formula  symmetry  functional  computed VBM–CBM gap [eV]
Ag$_{15}$CuBe$_{8}$Ge$_{8}$O$_{32}$  C2  HSE06  1.62